(H5O2)2(SO4) (P-421c); r2SCAN+rVV10; avg. Bader charge (H): 0.66 e; avg. Bader charge (S): 4.08 e; avg. Bader charge (O): -1.34 e
triclinic C<sub>13</sub>H<sub>22</sub>B<sub>2</sub>N<sub>2</sub>Zn (P-1, no. 2); r2SCAN+rVV10; avg. Bader charge (N): -1.36 e; avg. Bader charge (H): -0.18 e; avg. Bader charge (Zn): 1.17 e; avg. Bader charge (B): 1.77 e; avg. Bader charge (C): 0.16 e
rhombohedral Ta<sub>3</sub>In<sub>2</sub>Te<sub>6</sub> (R32, no. 155); r2SCAN+rVV10; avg. Bader charge (In): 0.51 e; avg. Bader charge (Ta): 1.21 e; avg. Bader charge (Te): -0.77 e
monoclinic Co<sub>3</sub>BiO<sub>8</sub> (C2/m, no. 12); r2SCAN+U; avg. Bader charge (Bi): 2.45 e; avg. Bader charge (Co): 1.61 e; avg. Bader charge (O): -0.91 e
tetragonal AlCuGeS<sub>4</sub> (I-4, no. 82); r²SCAN; avg. Bader charge (Cu): 0.55 e; avg. Bader charge (Al): 2.33 e; avg. Bader charge (Ge): 1.41 e; avg. Bader charge (S): -1.07 e
monoclinic InCsTe<sub>2</sub> (C2/c, no. 15); r2SCAN+rVV10; avg. Bader charge (Cs): 0.79 e; avg. Bader charge (In): 0.83 e; avg. Bader charge (Te): -0.81 e
K2MnCl2F2 (I4/mmm); r2SCAN+U; avg. Bader charge (K): 0.87 e; avg. Bader charge (Mn): 1.57 e; avg. Bader charge (Cl): -0.80 e; avg. Bader charge (F): -0.85 e
monoclinic Au<sub>8</sub>AgMn<sub>2</sub> (C2/m, no. 12); r²SCAN; avg. Bader charge (Mn): 1.04 e; avg. Bader charge (Ag): 0.28 e; avg. Bader charge (Au): -0.29 e
LaYBi (I4/mmm); r2SCAN+rVV10; avg. Bader charge (La): 0.43 e; avg. Bader charge (Y): 1.48 e; avg. Bader charge (Bi): -1.91 e
SrI2·6H2O (P321); r2SCAN+rVV10; avg. Bader charge (Sr): 1.72 e; avg. Bader charge (O): -1.25 e; avg. Bader charge (H): 0.59 e; avg. Bader charge (I): -0.68 e
monoclinic Cu<sub>2</sub>AgF<sub>4</sub> (C2/c, no. 15); r2SCAN+U; avg. Bader charge (Ag): 0.81 e; avg. Bader charge (Cu): 1.07 e; avg. Bader charge (F): -0.74 e
tetragonal Tl<sub>5</sub>Te<sub>2</sub>I (I4/mcm, no. 140); r2SCAN+rVV10; avg. Bader charge (Tl): 0.42 e; avg. Bader charge (Te): -0.75 e; avg. Bader charge (I): -0.58 e
hexagonal Nb<sub>4</sub>SbS<sub>8</sub> (P6<sub>3</sub>/mmc, no. 194); r²SCAN; avg. Bader charge (Nb): 1.59 e; avg. Bader charge (Sb): 1.32 e; avg. Bader charge (S): -0.96 e
V2MoO6 (P42/mnm); r2SCAN+U; avg. Bader charge (V): 2.17 e; avg. Bader charge (Mo): 2.58 e; avg. Bader charge (O): -1.15 e
monoclinic SrSbS<sub>2</sub>I (P2<sub>1</sub>/m, no. 11); r2SCAN+rVV10; avg. Bader charge (Sr): 1.56 e; avg. Bader charge (Sb): 1.26 e; avg. Bader charge (S): -1.04 e; avg. Bader charge (I): -0.75 e
tetragonal Mg<sub>4</sub>Y (I4/m, no. 87); r²SCAN; avg. Bader charge (Y): 0.88 e; avg. Bader charge (Mg): -0.22 e
orthorhombic NiMo<sub>2</sub>B<sub>2</sub> (Immm, no. 71); r²SCAN; avg. Bader charge (Mo): 0.84 e; avg. Bader charge (Ni): -0.28 e; avg. Bader charge (B): -0.70 e
tetragonal Au<sub>2</sub>Pd<sub>2</sub>Fe (I4/mmm, no. 139); r²SCAN; avg. Bader charge (Fe): 0.77 e; avg. Bader charge (Pd): -0.30 e; avg. Bader charge (Au): -0.08 e
adamite (Zn<sub>2</sub>AsO<sub>5</sub>H); r²SCAN; avg. Bader charge (Zn): 1.42 e; avg. Bader charge (H): 0.59 e; avg. Bader charge (As): 2.83 e; avg. Bader charge (O): -1.25 e
triclinic TiBi<sub>25</sub>O<sub>39</sub> (P1, no. 1); r2SCAN+U; avg. Bader charge (Bi): 1.85 e; avg. Bader charge (Ti): 2.23 e; avg. Bader charge (O): -1.24 e
orthorhombic Zn<sub>2</sub>Sr<sub>3</sub>Ge<sub>3</sub> (Cmcm, no. 63); r²SCAN; avg. Bader charge (Sr): 1.32 e; avg. Bader charge (Zn): -0.14 e; avg. Bader charge (Ge): -1.23 e
Mg2TiPd8 (C2/m); r²SCAN; avg. Bader charge (Mg): 1.59 e; avg. Bader charge (Ti): 1.60 e; avg. Bader charge (Pd): -0.60 e
orthorhombic GaMnSe<sub>3</sub> (Cmc2<sub>1</sub>, no. 36); r2SCAN+rVV10; avg. Bader charge (Mn): 1.19 e; avg. Bader charge (Ga): 1.06 e; avg. Bader charge (Se): -0.75 e
Sc3WMn8 (P1); r²SCAN; avg. Bader charge (Sc): 1.45 e; avg. Bader charge (W): -0.63 e; avg. Bader charge (Mn): -0.47 e
monoclinic Zr<sub>4</sub>HfO (C2/c, no. 15); r²SCAN; avg. Bader charge (Hf): -0.47 e; avg. Bader charge (Zr): 0.49 e; avg. Bader charge (O): -1.50 e
filled β-Mn-type Rh<sub>2</sub>Mo<sub>3</sub>N; r²SCAN; avg. Bader charge (Mo): 0.93 e; avg. Bader charge (Rh): -0.63 e; avg. Bader charge (N): -1.51 e
La2ZnCrO6 (P-1); r2SCAN+U; avg. Bader charge (La): 2.16 e; avg. Bader charge (Zn): 1.38 e; avg. Bader charge (Cr): 2.06 e; avg. Bader charge (O): -1.29 e
monoclinic GaMnF<sub>5</sub> (C2/c, no. 15); r2SCAN+U; avg. Bader charge (Mn): 1.70 e; avg. Bader charge (Ga): 2.22 e; avg. Bader charge (F): -0.78 e
TlTaSi3O9 (P-6c2); r²SCAN; avg. Bader charge (Tl): 0.87 e; avg. Bader charge (Ta): 3.15 e; avg. Bader charge (Si): 3.34 e; avg. Bader charge (O): -1.56 e
triclinic Au<sub>2</sub>Pd<sub>4</sub>Nb (P1, no. 1); r²SCAN; avg. Bader charge (Nb): 1.57 e; avg. Bader charge (Pd): -0.21 e; avg. Bader charge (Au): -0.36 e
monoclinic Fe<sub>2</sub>YbO<sub>4</sub> (C2/m, no. 12); r2SCAN+U; avg. Bader charge (Yb): 2.06 e; avg. Bader charge (Fe): 1.70 e; avg. Bader charge (O): -1.37 e
monoclinic KH<sub>2</sub>Cl<sub>3</sub> (C2/c, no. 15); r²SCAN; avg. Bader charge (K): 0.89 e; avg. Bader charge (H): 0.40 e; avg. Bader charge (Cl): -0.56 e